First-principles data

NbRh (100) (Pmma, no. 51), d_slab = 20.4 Å
functional: SG4
remark: doubtful: it includes the strain energy of another functional's geometry
surface energy: 2.52 J/m²

Li2NiO6I (R3)
functional: DFT (LDA)
density of states within about 0.4 eV of the Fermi level: 0.370 states/eV per atom
spin polarisation near the Fermi level: 37.41 %
largest spin moment on one atom: 0.659 μB

CuAl2-type BFe2, gold substitutional on iron (AuFe), 1 out of 16
functional: r2SCAN+rVV10
density of states within about 0.4 eV of the Fermi level: 0.429 states/eV per atom
spin polarisation near the Fermi level: -42.86 %
net spin moment of the cell: 34.98 μB
largest spin moment on one atom: 2.630 μB

Al4As4GaInSb2 (Cm, no. 8)
functional: DFT (r2SCAN)
hole mass (harmonic mean over directions): 0.174 m_e
energy of mixing from InGaAl4Sb6 and InGaAl4As6 in the Cm structure: 27.80 meV/atom

AlLaPtSi2 (I4mm, no. 107), neutral vacancy on the lanthanum sublattice (VLa), 45-site supercell, all Δμ = 0 relative to the elemental phases
functional: hybrid DFT (HSE06)
remark: doubtful: it includes the strain energy of another functional's geometry
formation energy: 4.27 eV

Ge3Se3SnTe (Amm2, no. 38)
functional: DFT (r2SCAN)
volume: 25.2 Å³ per atom

chalcopyrite AlCuSe2, tellurium substitutional on aluminum (TeAl), x_Te = 25%
functional: DFT (LDA)
calculated gap between filled and empty levels: 0.000 eV

AuLa2Mg4Pd (Amm2, no. 38), nickel substitutional on gold (NiAu), 1 out of 4
functional: PET-OMat-S (machine-learned potential)
substitution energy: 1.11 eV

Au3CaZn3 (0001) (P6_3/m, no. 176), d_slab = 10.5 Å
functional: DFT (r2SCAN)
remark: doubtful
density of states within about 0.2 eV of the Fermi level: 0.293 states/eV per atom

B2S2O9 (C2), sheet, 3 layers
functional: SOGGA
electron affinity: 2.15 eV

O12Si3WZn3 (R3, no. 146), gallium substitutional on silicon (GaSi), 1 out of 6
functional: r2SCAN+rVV10
net spin moment of the cell: 1 μB
largest spin moment on one atom: 0.531 μB

GeLa3Pd3, (010)-oriented film, thickness t ≈ 9 Å (ordered-cell indices), Lu substitution at the outermost La sites
functional: MS-B86bl
density of states within about 0.2 eV of the Fermi level: 0.671 states/eV per atom

MoRh3Zn2 (P4/mmm), (101) surface, 10.9 Å film
functional: LDA (VWN)
density of states within about 0.2 eV of the Fermi level: 0.737 states/eV per atom

GdP, (001)-oriented film, ≈8-Å-thick layer
functional: DFT-PBEsol
lattice constant a: 3.998 Å
mean distance to the nearest neighbour: 2.791 Å
height between the outermost atoms: 5.689 Å

Mo3S6Se2V (P-6m2, no. 187), antimony substitutional on molybdenum (Sb(Mo)) (site 2 of 2), 1 out of 9
functional: hybrid DFT (HSE06)
remark: doubtful: the moment doesn't fit the electron count, so bands are partly filled on this k-mesh
calculated gap between filled and empty levels: 0.000 eV
net spin moment of the cell: 3.556 μB
largest spin moment on one atom: 1.241 μB

BRh2 (010) (Pnma, no. 62), d_slab = 5.7 Å
functional: DFT (r2SCAN)
density of states within about 0.2 eV of the Fermi level: 0.983 states/eV per atom

Ba2CaMoO6 (C2/m), (010) surface, 11.7 Å film
functional: hybrid DFT (HSE06)
calculated band gap: 3.45 eV

PScSr, (100)-oriented film, thickness t ≈ 10 Å (ordered-cell indices), Y substitution at the outermost Sc sites
functional: DFT-PBEsol
mean distance to the nearest neighbour: 2.799 Å
height between the outermost atoms: 9.250 Å
distance from a replaced site to the nearest atom of the rest of the film: 2.680 Å

ScPdAuCu (I-4m2), Ni substituting for Pd, 1 in 8
functional: PET-OMat-S (machine-learned potential)
substitution energy: 0.77 eV

Co4Rh3 (11-20) (R-3m, no. 166), d_slab = 6.5 Å
functional: DFT-PBEsol
surface energy: 2.65 J/m²

OSTe (P2_1/m, no. 11)
functional: r2SCAN+D3(BJ)
volume: 18.7 Å³ per atom

ClScSe (Pmmn, no. 59), free-standing 2D crystal, 3 layers thick
functional: rVV10
ionization energy: 6.15 eV

BeTe3Zn2 (100) (Imm2, no. 44), d_slab = 8.4 Å
functional: HSE12
calculated smallest direct gap: 3.160 eV

AgSe3SrY (Cmcm, no. 63), sulfur substitutional on selenium (SSe) (5-fold site), 1 out of 18
functional: hybrid DFT (HSE06)
calculated widest gap near the Fermi level: 2.220 eV
calculated gap between filled and empty levels: 2.220 eV